At the HSE level, hexagonal TiPdAl in P6₃/mmc, hexagonal shows a bulk modulus of 149 GPa. According to DFT-LDA, triclinic Zn₅HgS₆ in P1, triclinic has a mean electron mass of 0.13 m_e. At the r2SCAN-L level, trigonal Hf₄NbSe₅Te₅ in P3m1, trigonal (remark: doubtful: it includes the strain energy of another functional's geometry) shows an energy of formation of -1.1 eV/atom. At the SevenNet-l3i5 (machine-learned potential) level, rhombohedral InGa₆P₃As₄ in R3m, rhombohedral shows a volume of 23 Å³/atom. At the GGA-PBEsol level, Cu2Ag in P63/mmc shows an energy of formation of 0.2 eV/atom. According to revTPSS, orthorhombic Li₂HgGeS₂Se₂ in Fmm2, orthorhombic (remark: doubtful) has a hole mass (harmonic mean over directions) of 0.530 m_e. According to MACE-MPA-0 (machine-learned potential), monoclinic AgAuIn₃ in P2/m, monoclinic has a bulk modulus of 45 GPa. According to MS1, ZrTi2W in P4/mmm has an energy of formation of 0.1 eV/atom. According to r²SCAN, rhombohedral ordered Mg₀.₃₇₅Cd₀.₆₂₅S in R3m, rhombohedral has a volume of 24 Å³/atom. According to r2SCAN-L, BaNiF6 in R-3m (+1.5% biaxial strain in the (0001) plane) (remark: doubtful) has a mean electron mass of 2.30 m_e. At the HSE06+D3 level, CBr4 in Cmc21 (remark: doubtful) shows a hole mass (harmonic mean over directions) of 2.240 m_e. According to r²SCAN, monoclinic Sc₅TiRu₈In₂ in P2/m, monoclinic has an elastic Debye temperature of 388.6 K. At the GGA-PBEsol level, Co3Cu3Bi2 in Amm2 (on the lattice of Co3Cu3Sn2) shows a net moment of 0.2 μB/atom. At the SOGGA level, Mo2Co3Al in Cmmm shows a density of states within about 0.2 eV of the Fermi level of 0.803 states/eV per atom. At the r²SCAN level, orthorhombic Hf₂OF₅ in Immm, orthorhombic shows an energy of formation of -3.8 eV/atom. At the r²SCAN level, Cr2S3 in R-3c shows a largest spin moment on one atom of 2.706 μB. In the lab, Cr2S3 (β, R-3) shows an ordered moment of 1.72 μB (for Cr, 4.2 K, Cr I site).